crystal & space group & case & method & remark & result \\
\hline
MnAl$_{2}$ & Cmcm & - & r2SCAN+rVV10 & not the ground state & density of states within about 0.4 eV of the Fermi level 0.435 states/eV per atom; spin polarisation near the Fermi level -29.62 %; largest spin moment on one atom 2.740 μB \\
V$_{2}$PdCu & P4/mmm & neutral vanadium monovacancy, cell size N$_{atoms}$ = 32 & r²SCAN & - & density of states within about 0.4 eV of the Fermi level 0.949 states/eV per atom \\
MgYNiCu & F$\bar{4}$3m & neutral Mg-on-Cu antisite, cell size N$_{atoms}$ = 32 & HSE & - & density of states within about 0.4 eV of the Fermi level 0.556 states/eV per atom \\
MgPtCuIn & F$\bar{4}$3m & Cu-site Ni, 1 out of 8 & MS-B86bl & - & density of states within about 0.4 eV of the Fermi level 0.322 states/eV per atom \\
Fe$_{4}$Co$_{3}$Ni$_{9}$ & R$\bar{3}$m & - & GGA-PBEsol & - & density of states within about 0.4 eV of the Fermi level 0.848 states/eV per atom; spin polarisation near the Fermi level -47.33 %; shear modulus (Hill average) 111.1 GPa; Young's modulus (Hill average) 287.0 GPa; elastic constant C11 412.7 GPa; elastic constant C12 161.9 GPa \\
MgLaPd$_{2}$Ga & I$\bar{4}$m2 & La-site Ca, 1 out of 5 & HSE & - & density of states within about 0.4 eV of the Fermi level 0.447 states/eV per atom \\
Zr3VN4 & Pm-3m & - & GGA-PBEsol & not the ground state & density of states within about 0.4 eV of the Fermi level 0.466 states/eV per atom; spin polarisation near the Fermi level 27.19 %; largest spin moment on one atom 1.487 μB; energy of mixing from ZrN and VN in the Fm-3m structure 86.44 meV/atom \\
Pd$_{3}$Se$_{2}$ & R3 & Se-site S, 1 out of 14 & HSE & - & density of states within about 0.4 eV of the Fermi level 0.293 states/eV per atom \\
TaSnS4 & C2/m & - & HSE06+D3(BJ) & - & density of states within about 0.4 eV of the Fermi level 0.270 states/eV per atom \\
SrCu$_{3}$Ge$_{2}$ & P6$_{3}$/mmc & Cu-site Ag (7-fold site), 1 out of 18 & r2SCAN+rVV10 & - & density of states within about 0.4 eV of the Fermi level 0.377 states/eV per atom \\
MoVS$_{3}$Se & P3m1 & neutral Mo monovacancy (next to 3 S and 3 Se), cell size N$_{atoms}$ = 36 & r2SCAN+D3(BJ) & - & density of states within about 0.4 eV of the Fermi level 0.321 states/eV per atom; spin polarisation near the Fermi level -21.88 %; net spin moment of the cell 6.025 μB; largest spin moment on one atom 0.967 μB \\
V$_{4}$AuC$_{2}$S & P$\bar{6}$m2 & neutral S-on-Au antisite, cell size N$_{atoms}$ = 32 & vdW-DF-cx & - & density of states within about 0.4 eV of the Fermi level 0.652 states/eV per atom \\
Ti$_{2}$SiMoC$_{4}$ & P3m1 & - & vdW-DF2 & - & density of states within about 0.4 eV of the Fermi level 0.409 states/eV per atom \\
ordered Ta$_{0.5}$Nb$_{0.5}$S$_{2}$ & P2/m & - & r2SCAN+D3(BJ) & - & density of states within about 0.4 eV of the Fermi level 0.488 states/eV per atom; energy of mixing from TaS2 and NbS2 in the R-3m structure -3.321 meV/atom \\
ZrNi4Ga & F-43m & neutral Ga-on-Zr antisite, 24-atom cell & HSE & - & density of states within about 0.4 eV of the Fermi level 0.502 states/eV per atom \\
Ti$_{8}$Al$_{7}$Ge & Immm & near configuration & LDA & - & density of states within about 0.4 eV of the Fermi level 0.832 states/eV per atom \\
PdNi$_{3}$GeSi$_{3}$ & R3 & Pd-site Au, 1 out of 4 & GGA-PBEsol & - & density of states within about 0.4 eV of the Fermi level 0.423 states/eV per atom \\
ordered Ta$_{0.6}$Nb$_{0.4}$N & P$\bar{6}$m2 & neutral N monovacancy (next to 6 Nb), cell size N$_{atoms}$ = 40 & r2SCAN+SOC & - & density of states within about 0.4 eV of the Fermi level 0.183 states/eV per atom \\
rocksalt CdO & - & Cd-site Se, 1 out of 16 & HSE & - & density of states within about 0.4 eV of the Fermi level 0.058 states/eV per atom \\
TiTaGe & P31m & neutral Ta monovacancy, cell size N$_{atoms}$ = 27 & r²SCAN & - & density of states within about 0.4 eV of the Fermi level 0.541 states/eV per atom \\
BaSi$_{2}$ & P6/mmm & Si-site Zn, 1 out of 24 & HISS+SOC & - & density of states within about 0.4 eV of the Fermi level 0.334 states/eV per atom \\
Mg3Ag4Al & R-3m & neutral Ag vacancy (next to 6 Ag, 1 Al and 7 Mg), 32-atom cell & optPBE-vdW & - & density of states within about 0.4 eV of the Fermi level 0.283 states/eV per atom \\
SnGeIn4Se8 & R3m & neutral Sn-on-In antisite (6-fold site), 28-atom cell & GGA-PBEsol & - & density of states within about 0.4 eV of the Fermi level 0.282 states/eV per atom \\
LaCoAl & Pbcm & Co-site Ir, 1 out of 8 & HSE & doubtful: it relaxed to a cell whose proportions differ from the given one's by over 8% & density of states within about 0.4 eV of the Fermi level 0.372 states/eV per atom \\